DFT results

BeCr2O4 (Pnma) by r2SCAN+U => crystallographic density D_x 4.63 g/cm^3, decomposition energy ΔE_d (compound minus competing phases) -15 meV per atom; vs measured: density 4420 kg/m³
Mg2Zr2WO6(BO3)2 (C2, monoclinic) by r²SCAN => crystallographic density D_x 5.15 g/cm^3, E_coh 6.62 eV atom⁻¹
PbS2 (C2/c, monoclinic) by r2SCAN+rVV10 => crystallographic density D_x 5.97 g/cm^3, decomposition energy ΔE_d (compound minus competing phases) 82 meV per atom, E_coh 3.45 eV atom⁻¹
ZnBeO2 (P41212, tetragonal) by r²SCAN => crystallographic density D_x 4.75 g/cm^3, decomposition energy ΔE_d (compound minus competing phases) 57 meV per atom, E_coh 4.99 eV atom⁻¹
CuO (Pbam, orthorhombic) by r2SCAN+U => crystallographic density D_x 6.29 g/cm^3, decomposition energy ΔE_d (compound minus competing phases) 23 meV per atom; vs measured: CuO (monoclinic, C2/c): density 6.45 g/cm³ (293 K)
VBe2C2 (P63/mmc, hexagonal) by r²SCAN => crystallographic density D_x 4.04 g/cm^3, E_coh 5.81 eV atom⁻¹, total DOS at the Fermi energy 0.207 per eV per atom
Mn2Fe3Ni3 (P4/mmm) by r²SCAN => crystallographic density D_x 7.83 g/cm^3, decomposition energy ΔE_d (compound minus competing phases) 20 meV per atom, E_coh 4.46 eV atom⁻¹, total DOS at the Fermi energy 0.61 per eV per atom
Fe2Pd (I4/mmm, tetragonal) by r²SCAN => crystallographic density D_x 9.14 g/cm^3, decomposition energy ΔE_d (compound minus competing phases) 45 meV per atom, E_coh 4.52 eV atom⁻¹, total DOS at the Fermi energy 0.82 per eV per atom
CuB4S5 (C2/m, monoclinic) by r²SCAN => crystallographic density D_x 2.98 g/cm^3, E_coh 4.73 eV atom⁻¹
Cs2AgNbTe4 (Fddd, orthorhombic) by r2SCAN+rVV10 => crystallographic density D_x 5.05 g/cm^3, decomposition energy ΔE_d (compound minus competing phases) -17 meV per atom, E_coh 3.51 eV atom⁻¹
YAl2N3 (Cmc21, orthorhombic) by r²SCAN => crystallographic density D_x 4.12 g/cm^3, decomposition energy ΔE_d (compound minus competing phases) 99 meV per atom, E_coh 5.92 eV atom⁻¹
TaW3 (P4/mmm, tetragonal) by GGA-PBEsol => crystallographic density D_x 18.90 g/cm^3, decomposition energy ΔE_d (compound minus competing phases) 4 meV per atom, total DOS at the Fermi energy 0.39 per eV per atom
Ba5Zr2Ti2NbN10 (P4, tetragonal) by r2SCAN+rVV10 => crystallographic density D_x 5.89 g/cm^3, decomposition energy ΔE_d (compound minus competing phases) 30 meV per atom, E_coh 5.91 eV atom⁻¹, total DOS at the Fermi energy 0.17 per eV per atom
ordered AgIn0.5Ga0.5TeSe (Pc, monoclinic) by r²SCAN => crystallographic density D_x 5.75 g/cm^3, decomposition energy ΔE_d (compound minus competing phases) 18 meV per atom, E_coh 3.01 eV atom⁻¹
Ba3Zn2Ge4 (P-62m, hexagonal) by r²SCAN => crystallographic density D_x 5.60 g/cm^3, E_coh 3.35 eV atom⁻¹, total DOS at the Fermi energy 0.373 per eV per atom
VRu2Rh8Ir (P4/mmm) by r²SCAN => crystallographic density D_x 12.87 g/cm^3, decomposition energy ΔE_d (compound minus competing phases) 3 meV per atom, E_coh 5.82 eV atom⁻¹, total DOS at the Fermi energy 0.90 per eV per atom
La5Rh3 (Pnma) by r²SCAN => crystallographic density D_x 7.47 g/cm^3, decomposition energy ΔE_d (compound minus competing phases) 48 meV per atom, E_coh 5.13 eV atom⁻¹, total DOS at the Fermi energy 0.68 per eV per atom
NaBiSe2 (R-3m, rhombohedral) by r²SCAN => crystallographic density D_x 6.02 g/cm^3, decomposition energy ΔE_d (compound minus competing phases) -74 meV per atom, E_coh 2.96 eV atom⁻¹; vs measured: NaBiSe2 (NaCl type, disordered cations, Fm-3m): density 6.4 g/cm³ (powder, pycnometer)
Sr5Ru2O9 (I4/mmm, tetragonal), spin polarization neglected by r²SCAN => crystallographic density D_x 5.76 g/cm^3, E_coh 5.35 eV atom⁻¹, total DOS at the Fermi energy 0.419 per eV per atom
In2TeS4 (I4/m, tetragonal) by r2SCAN+rVV10 => crystallographic density D_x 4.51 g/cm^3, decomposition energy ΔE_d (compound minus competing phases) 48 meV per atom, E_coh 3.38 eV atom⁻¹
antiperovskite Ba3SnO by r2SCAN+rVV10 => crystallographic density D_x 5.65 g/cm^3, decomposition energy ΔE_d (compound minus competing phases) -69 meV per atom, E_coh 4.27 eV atom⁻¹, total DOS at the Fermi energy 0.02 per eV per atom
LiAgPbTe2 (P3m1) by r²SCAN => crystallographic density D_x 6.73 g/cm^3, decomposition energy ΔE_d (compound minus competing phases) 16 meV per atom, E_coh 2.94 eV atom⁻¹
PaMgCSb (P4/nmm, tetragonal) by r²SCAN => crystallographic density D_x 7.62 g/cm^3, decomposition energy ΔE_d (compound minus competing phases) 30 meV per atom, E_coh 5.06 eV atom⁻¹
HfZr2Pd (P4/nmm, tetragonal) by r²SCAN => crystallographic density D_x 9.45 g/cm^3, decomposition energy ΔE_d (compound minus competing phases) 27 meV per atom, E_coh 5.82 eV atom⁻¹, total DOS at the Fermi energy 0.92 per eV per atom